N12 run on Mo2Ru (Fd-3m) finished: N(E) within ~0.4 eV of E_F = 0.764 states/eV per atom, Γ-point frequency of the computational cell's topmost phonon branch = 377.4 1/cm
r2SCAN+D3(BJ)-ATM run on CuS (P63mc), +1.2% biaxial strain in the (0001) plane finished: N(E) within ~0.4 eV of E_F = 0.776 states/eV per atom, E_strain = 1.941 meV/atom, ⟨σ_∥⟩ (tension positive) = 1.490 GPa
MS-PBEl run on RhZr2 (I4/mcm) finished: N(E) within ~0.4 eV of E_F = 1.192 states/eV per atom
r2SCAN+rVV10 run on TaNbCo6Al4 (I4/mmm), -0.75% biaxial strain in the (001) plane finished: N(E) within ~0.4 eV of E_F = 0.474 states/eV per atom, E_strain = 1.769 meV/atom, ⟨σ_∥⟩ (tension positive) = -2.986 GPa
revTPSS run on PdPt5Sn2 (I4/mmm) finished: N(E) within ~0.4 eV of E_F = 0.337 states/eV per atom
r2SCAN+rVV10 run on W2GeP (Cmm2) finished: N(E) within ~0.4 eV of E_F = 0.329 states/eV per atom
r2SCAN+rVV10 run on CoIr3Ni (Cm) finished: N(E) within ~0.4 eV of E_F = 1.043 states/eV per atom, degree of spin polarisation around E_F = -14.28 %, largest local spin magnetic moment μ_spin = 1.914 μB
HSE run on Ti6NbMoGe4 (C2/m) finished: N(E) within ~0.4 eV of E_F = 0.576 states/eV per atom